r2SCAN+rVV10 gives MgHfNiZn (110) (space group No. 216) (8.9 Å thick) a γ_surf of 1.81 J/m2.
r2SCAN predicts that the (11-20) surface of Rh3Sn4 (space group R-3m) (10.2 Å film) has a DOS within ~0.2 eV of EF of 0.538 states/eV per atom.
r2SCAN gives substitutional Sn on the vanadium site in Rb2LiVS4 (space group No. 70) (1-in-4 replacement) (remark: doubtful) a total magnetization of the cell of 0.344 μB and a max. atomic spin moment ms of 0.149 μB.
LDA gives SrGeN2 (001) (space group No. 14) (13.1 Å thick) a conduction band minimum below the vacuum level of 2.03 eV.
r2SCAN gives BaAuSbSe3 (space group No. 11) an E_form of -0.90 eV per atom.
rev-vdW-DF2 predicts that an isolated sheet of γ-H4NBr (layer number N = 1) has an E_form of -0.53 eV per atom.
PBEsol predicts that Ga3AlSeTe5 (010) (space group No. 8) (8.3 Å thick) has a γ_surf of 0.32 J/m2.
HSE06 predicts that MnFe7 (100) (space group No. 139) (5.9 Å thick) (remark: doubtful) has an electron work function of 4.91 eV.
rVV10 gives a sheet of CaTlI3 (space group P21/m) (4 layers) an ionization potential of 5.95 eV.
M08-SO predicts that ordered AgCl0.5Br0.5 (space group No. 122) has a calculated largest gap near EF of 4.864 eV and a calculated E_gap (HOMO-LUMO) of 4.864 eV.
PBEsol predicts that substitutional Ti on the Ta site in TaNb2VN4 (space group No. 25) (1-in-4 replacement) has an energy of substitution of -0.58 eV.
HSE12s predicts that the (11-20) surface of RbKAg2Te2 (space group P-3m1) (11.8 Å film) has a calculated smallest valence-to-conduction band gap at the same k-point of 2.045 eV.